Computed values

tetragonal TiCuGeSi (P4/nmm) was studied in PET-OMat-S (machine-learned potential) (remark: without LO-TO splitting), where its top optical phonon equals 310 cm-1. Within r2SCAN+D3(BJ)-ATM, a Ti-for-Zn substitution in beta-ZnMoO4 (1 in every 4 substituted) is found to have a substitution energy of -3.33 eV. The (100) facet of tetragonal MgLaY (I4mm) (5.6 Å thin film) was studied in HSEsol (remark: doubtful: it includes the strain energy of another functional's geometry), where its surface energy equals 0.92 J/m2. Within HSE06, the (110) facet of cubic MnAu2Zn (Fm-3m) (6.6 Å thin film) is found to have a density of states within about 0.2 eV of the Fermi level of 0.316 states/eV per atom, a spin polarisation near the Fermi level of -15.79 % and a largest spin moment on one atom of 4.608 μB.